{"compound": "vacuum-separated Hf₀.₅Zr₀.₅O₂ (001) slab containing 6 cation planes and constructed from the nonpolar orthorhombic structure (space group Pbcn)", "system": "hkl relative to a 5.0 Å × 5.7 Å × 5.2 Å cell, alternating Hf and Zr cation planes, each surface covered with 1 H₂O per 28 Å² cell", "method": "r2SCAN+rVV10", "remark": "not checked against measurements", "mean bond length of O bound to 2 cations (at the surface) [Å]": 1.97, "mean Bader charge of O bound to 2 cations (at the surface) [e]": -1.26, "mean bond length of O bound to 3 cations (at the surface) [Å]": 2.12, "mean Bader charge of O bound to 3 cations (at the surface) [e]": -1.36, "mean bond length of OH bound to 1 cation (at the surface) [Å]": 2.03, "mean Bader charge of OH bound to 1 cation (at the surface) [e]": -0.68}